DFT results

r2SCAN predicts that an Ag-for-Ta substitution (Ag_Ta) in anosovite-type Ta3N5 (site 8f (6 × N, mean bond length 2.09 Å)) has a nearest-neighbour distance d_NN of Ag (neighbour: N), charge -4 of 2.02 Å and an Ag displacement from the ideal lattice site, charge state -4 of 0.82 Å.

TASK gives oxygen-vacancy–hydrogen complex near the interface of an amorphous La2O3 film on amorphous HfO2 (at a depth of 0.5 Å in amorphous HfO2 from interface 1) (remark: one site in one model; the passivant doesn't stay bonded at the defect; includes a wider rearrangement of the stack; the same calculation in HSE06 missed its lab check) a (+3/+1) charge transition level above the a-La2O3 VBM of 1.57 eV.

RPBE predicts that boron diffusion in the W lattice (remark: the same calculation in r2SCAN missed its lab check) has an activation energy for diffusion (including any defect formation energy) of 1.57 eV.

r2SCAN gives a Ga atom (bonded to 3 O; to 4 O without the defect; 2.56 Å from the defect) at an O vacancy (charge +2; the missing O was bonded to 3 Ga; nearest metals Ga at 2.4 Å, Ga at 2.5 Å, Ga at 2.7 Å, Ga at 3.1 Å and Ga at 3.7 Å) in a-Ga2O3 (remark: such values missed their lab check; a learned potential made the glass; includes a lasting rearrangement of the glass) a ⁷¹Ga C_Q of 58.5 MHz and an EFG asymmetry parameter η of 0.21.